First-principles data

With MACE-MPA-0+D3(BJ) (machine-learned potential), we obtain for B substituting for C (next to 3 Hf and 3 Ti) in HfTi3C2Se2 (P3m1) (1 in 8) an energy of substitution of 0.64 eV.
Calculations on LaSeO3F(010) (P21/m, No. 11) (11.1 Å film) with hybrid DFT (HSE06) (remark: doubtful: the cells may differ in a second way, such as a distortion that only some of them made, so their differences needn't come from the stated change) yield a surface energy γ of 0.37 J m-2.
Calculations on Mo2SiGe3 (Cm, No. 8) with DFT (LDA) yield a density of electronic states g(E) within roughly 0.2 eV on either side of the Fermi level of 0.183 states/eV per atom.
Calculations on a Br-on-Ge substitution (4-fold site) in Al6Ge5 (R-3c, No. 167) (1 in 20) with DFT (r2SCAN) yield a lattice parameter a of 11.52 angstrom, a unit-cell edge length c of 11.72 angstrom, a doped-site bond distance d_avg, averaged over the 4 nearest neighbours of 2.771 angstrom and an atomic volume change ΔΩ/Ω0 of 1.472 %.
With r2SCAN+D3(BJ), we obtain for P2Se3 (C2/m) a calculated band-gap energy of 0.41 eV.
Calculations on a free-standing 2D crystal of ZrF4 (Ccce, No. 68) (3 layers) with HSE06+D3 yield a calculated lowest direct bandgap of 7.901 eV.
With r2SCAN+D3(BJ), we obtain for a free-standing 2D crystal of Ti2Sn3S4Se6 (Cm, No. 8) (2 layers) (remark: doubtful) an ionization potential of 6.12 eV.
With MS1, we obtain for Ruddlesden-Popper Ba2SnO4(100) (6.2 Å film) a CBM depth below vacuum of 1.77 eV.
Calculations on ScNbP (Pnma, No. 62) with DFT-PBEsol yield a density of electronic states g(E) within roughly 0.4 eV on either side of the Fermi level of 0.499 states/eV per atom.
With DFT (LDA), we obtain for a Hf-on-Sc substitution in MgSc2Al9 (P4/mmm, No. 123) (1 in 8) a density of electronic states g(E) within roughly 0.4 eV on either side of the Fermi level of 0.396 states/eV per atom.
Calculations on LiMoOsAl (F-43m) with vdW-DF-cx (remark: doubtful: it includes the strain energy of another functional's geometry) yield a ΔHf of -0.24 eV atom⁻¹.
Calculations on V5W4Cr(110) (P4/mmm, No. 123) (8.5 Å film) with DFT (r2SCAN) yield a workfunction of 4.86 eV.
Calculations on TiMoN(110) (I41md, No. 109) (4.4 Å film) with DFT-PBEsol yield a density of electronic states g(E) within roughly 0.2 eV on either side of the Fermi level of 1.020 states/eV per atom.
Calculations on a neutral I interstitial in CsLiI2 (P4/nmm) (64-atom cell) with PBEsol+D3(BJ) yield a total spin moment ms of the cell of 1 μB and a largest on-site spin moment of 0.224 μB.
With DFT-PBEsol, we obtain for a neutral K-on-Rb antisite in RbKAgP (P21/m) (32-atom cell) a calculated largest energy gap near the Fermi level of 1.131 eV and a calculated HOMO-LUMO gap of 1.131 eV.
With DFT (r2SCAN), we obtain for a neutral H interstitial in Ti2RuZn (P4/mmm, No. 123) (32-atom cell, from the pure elements) an E_f of 0.19 eV.
With HSE03, we obtain for a Se-on-S substitution (site 1 of 3) in hexagonal Ga2S3 (1 in 18) a calculated largest energy gap near the Fermi level of 2.643 eV and a calculated HOMO-LUMO gap of 2.643 eV. Experimentally, undoped Ga2S3 (α, monoclinic, Cc) has an optical gap of 3.44 eV.
Calculations on CaRu2C2(100) (I4/mmm, No. 139) (7.5 Å film) with DFT (r2SCAN) yield a density of electronic states g(E) within roughly 0.2 eV on either side of the Fermi level of 0.306 states/eV per atom.
Calculations on a neutral Mg vacancy (site 2 of 2) in MgZnO2 (P-421m) (32-atom cell, from the pure elements) with DFT-PBEsol yield an E_f of 8.15 eV.
Calculations on MgHf2Ir3 (P4/mmm) with DFT-PBEsol yield a calculated band-gap energy of 0.00 eV.
With hybrid DFT (HSE06), we obtain for SrCa2TeO6 (R-3, No. 148) a calculated largest energy gap near the Fermi level of 5.215 eV and a calculated HOMO-LUMO gap of 5.215 eV.
Calculations on Co6Ni3Cu (Amm2, No. 38) with EAM (force field) yield a lowest optical phonon frequency at Γ (imaginary shown as negative) of 131.6 1/cm.
With DFT (r2SCAN), we obtain for Ir4Co(110) (I4/m, No. 87) (8.4 Å film) (remark: doubtful) a workfunction of 5.16 eV.
Calculations on a P-on-N substitution (site 1 of 3) in Ta2Nb4CN5 (P-6m2, No. 187) (1 in 20) with hybrid DFT (HSE06) yield an energy of substitution of 2.90 eV.
Calculations on a free-standing 2D crystal of CuBiSeTe with HSE12 yield a CBM depth below vacuum of 4.40 eV.
With HSEsol, we obtain for a neutral Ru-site vacancy in TiNbWRu (Pmmm, No. 47) (32-atom cell) a density of electronic states g(E) within roughly 0.4 eV on either side of the Fermi level of 0.607 states/eV per atom.
Calculations on FeGa4In (I4/mcm) with PET-OMat-S (machine-learned potential) yield an atomic volume of 17.7 Å³ per atom.
With DFT (LDA), we obtain for a neutral Cu-site vacancy (6-fold site) in LaCu5 (F-43m, No. 216) (24-atom cell) a density of electronic states g(E) within roughly 0.4 eV on either side of the Fermi level of 0.456 states/eV per atom.
Calculations on Ag2SiS3 (P21/c) with hybrid DFT (HSE06) yield a lattice parameter a of 6.725 angstrom, a lattice constant b of 6.702 angstrom, a unit-cell edge length c of 13.43 angstrom and an angle between the a and c axes of the conventional cell of 118.6 deg.
Calculations on Nb5Se2 (I4/mmm) with rVV10 yield a calculated band-gap energy of 0.00 eV.
With DFT (r2SCAN), we obtain for GdNi4As2 (P42/mnm, No. 136) a density of electronic states g(E) within roughly 0.4 eV on either side of the Fermi level of 0.758 states/eV per atom, a spin polarization near the Fermi level of -6.73 % and a largest on-site spin moment of 7.069 μB.
Calculations on a neutral Au antisite on the Ba site in BaPd2Au4 (I4/mmm, No. 139) (28-atom cell, from the pure elements) with DFT-PBEsol (remark: doubtful: two programs disagree under PBEsol) yield an E_f of 3.37 eV.